Simulation summary

According to rev-vdW-DF2//r2SCAN+rVV10, the etch step (*NH)2(*O)SiF + HF(g) + NH3(g) → (*NH)(*O)SiF2···*NH2 + NH3(g) (HF adding across the Si-N back bond, with NH3 as the proton's relay; NH in place of two of the site's O neighbours) on α-cristobalite SiO₂(101) with 4.9 single Si-OH groups per nm² (1.63 nm² cell) (remark: not checked against measurements; a proton is already shared or passed in the adsorbed state) has an E_ads of both molecules together before reaction (negative if bound) of -1.46 eV. According to r2SCAN+rVV10, the etch step *TiCl + *O + HF(g) + H2O(g) → *TiCl-F + *O-H + H2O(g) (HF splitting its H-F bond over TiCl and O, with H2O as the proton's relay) on chlorinated (110) face of rutile-phase TiO₂ carrying 2.6 terminally bound and 2.6 bridge-bonded chlorine atoms per nm² (1.15 nm² cell) (remark: not checked against measurements; includes the strain of a crowded layer; sensitive to the slab's thickness) has an E_ads of both molecules together before reaction (negative if bound) of -2.21 eV. At the ωB97M-V//r2SCAN+rVV10 level, the etch step *Zn + *SH + HF(g) + HF(g) → *Zn-F + HF(g) + H2S(g) (HF turning SH into H2S, with a second HF as the proton's relay) on zb-ZnS(110) with 1 ML H₂S (one per top Zn), a third of the H₂S dissociated to SH + H (1.22 nm² cell) (remark: not checked against measurements; the reference surface relaxed to a lower form) shows an E_ads of both molecules together before reaction (negative if bound) of -0.95 eV and a minimum ΔE_rxn over the sites sampled (separated reactants → separated products) of 0.18 eV. According to r2SCAN+rVV10, the etch step (*N)2(*NH)Si(OH) + HF(g) + NH3(g) → (*N)2SiF(OH)···*NH2 + NH3(g) (HF adding across the Si-N back bond (to *NH), with NH3 as the proton's relay) on β-Si3N4(0001) with 6.0 OH and 6.0 NH per nm² (1.50 nm² cell) (remark: not checked against measurements; a proton is already shared or passed in the adsorbed state; the surface is metastable, as it has a lower form) has an energy of co-adsorption of both molecules prior to reaction (exothermic negative) of -1.58 eV. According to HSE06-D3(BJ)//r2SCAN+rVV10, the etch step (*Ge)(*Si)(*SiH)Ge(OH) + H2O(g) + H2O(g) → (*Ge)(*SiH)Ge(OH)2 + *SiH + H2O(g) (H2O breaking the Ge-Si back bond, with a second H2O as the proton's relay) on Si0.5Ge0.5(100)-(2×1), with one H on each dimer atom (at the Ge that starts bonded to O at 1.81, Si at 2.40, Si at 2.48 and Ge at 2.45 Å, whose 2.40 Å bond breaks, 1.22 nm² cell) (remark: not checked against measurements; one random arrangement of the alloy) has an energy of co-adsorption of both molecules prior to reaction (exothermic negative) of -0.91 eV, a ΔE (separated reactants → separated products) of 0.43 eV, a ΔE (separated reactants → adsorbed products) of -0.02 eV and an E_des of the gaseous product of 0.45 eV. According to r2SCAN+rVV10, the etch step (*C)2(*CH)CH + HF(g) + HF(g) → (*C)2(*CH)CF + HF(g) + H2(g) (HF replacing H, with a second HF as the proton's relay) on diamond(100)-(2×1), with one H on each dimer atom (1.01 nm² cell) (remark: not checked against measurements) has an energy of co-adsorption of both molecules prior to reaction (exothermic negative) of -0.56 eV, a ΔE (separated reactants → separated products) of 0.64 eV, a ΔE (separated reactants → adsorbed products) of 0.20 eV and an energy required to desorb both gaseous products of 0.44 eV. At the HSE06-D3(BJ)//r2SCAN+rVV10 with a ωB97M-V cluster correction level, the etch step (*Ge)SiH2Cl + HF(g) + H2O(g) → *GeH + H2O(g) + SiH2ClF(g) (HF breaking the last Si-Ge back bond, with H2O as the proton's relay) on Ge(111), with one H on each top Ge atom (1.25 nm² cell) (remark: not checked against measurements) shows an energy of co-adsorption of both molecules prior to reaction (exothermic negative) of -0.71 eV, a ΔE (separated reactants → separated products) of -0.89 eV, a ΔE (separated reactants → adsorbed products) of -1.39 eV and an energy required to desorb both gaseous products of 0.50 eV. At the rev-vdW-DF2//r2SCAN+rVV10 level, the etch step (*Si)2(*SiH)Si(OH) + HF(g) + HF(g) → (*Si)2(*SiH)SiF + HF(g) + H2O(g) (HF replacing OH, with a second HF as the proton's relay) on half-OH, half-H terminated Si(100)-(2×1) surface (one of each per dimer, every OH on the same side of the row) (1.18 nm² cell) (remark: not checked against measurements; the surface is metastable, as it has a lower form) shows an E_ads of both molecules together before reaction (negative if bound) of -1.41 eV. According to r2SCAN+rVV10, the etch step (*NH)(*O)SiF2 + HF(g) + NH3(g) → (*NH)SiF3 + *OH + NH3(g) (HF breaking the Si-O back bond, with NH3 as the proton's relay; once the site has reacted with 1 HF) on amorphous Si2N2O with 1.7 NH2, 3.4 OH and 3.4 NH per nm² (at the Si that starts bonded to F at 1.58, F at 1.60, O at 1.62 and N at 1.68 Å, whose 1.62 Å bond breaks, 1.18 nm² cell) (remark: not checked against measurements; a proton is already shared or passed in the adsorbed state; one patch of a glass that a learned potential made; one site of one small amorphous model; the surface is metastable, as it has a lower form) has an energy of co-adsorption of both molecules prior to reaction (exothermic negative) of -1.59 eV. According to HSE06-D3(BJ)//r2SCAN+rVV10, the etch step *AlF + *N + HF(g) + H2O(g) → *AlF-F + *N-H + H2O(g), where F is shared with Al (HF splitting its H-F bond over AlF and N, with H2O as the proton's relay) on AlN(101̄0) with each surface Al terminated by one F and each surface N by one H (0.93 nm² cell) (remark: not checked against measurements) has an energy of co-adsorption of both molecules prior to reaction (exothermic negative) of -1.12 eV, a ΔE (separated reactants → separated products) of 1.62 eV, a net energy change from separated reactants to separated products at the best site located of 0.22 eV and a ΔE (separated reactants → adsorbed products) of 1.00 eV. According to rev-vdW-DF2//r2SCAN+rVV10, the etch step *Ta + *OH + HF(g) + H2O(g) → *Ta-F + H2O(g) + H2O(g) (HF turning OH into H2O, with H2O as the proton's relay) on Ta₂O₅ (amorphous, OH surface density 4.7/nm²) (at a site with one Ta that starts bonded to O at 1.88, O at 1.89, O at 1.90, O at 1.91 and O at 2.05 Å, 1.27 nm² cell) (remark: not checked against measurements; one patch of a glass that a learned potential made; the surface is metastable, as it has a lower form) has an energy of co-adsorption of both molecules prior to reaction (exothermic negative) of -1.47 eV, a ΔE (separated reactants → separated products) of -0.41 eV, a net energy change from separated reactants to separated products at the best site located of -0.53 eV and a ΔE (separated reactants → adsorbed products) of -1.87 eV. At the rev-vdW-DF2//r2SCAN+rVV10 level, the etch step *Ga + *OH + HF(g) + NH3(g) → *Ga-F + H2O(g) + NH3(g) (HF turning OH into H2O, with NH3 as the proton's relay) on GaN(0001) (0.75 ML OH + 0.25 ML H₂O, occupying all Ga top sites) (1.05 nm² cell) (remark: not checked against measurements; the polar slab has an unscreened field; the surface is metastable, as it has a lower form) shows an E_ads of both molecules together before reaction (negative if bound) of -1.21 eV, a ΔE_rxn (separated reactants → separated products) of -0.26 eV, a minimum ΔE_rxn over the sites sampled (separated reactants → separated products) of -0.33 eV, a ΔE_rxn (separated reactants → adsorbed products, before desorption) of -1.07 eV and an E_des of both gaseous products of 0.81 eV.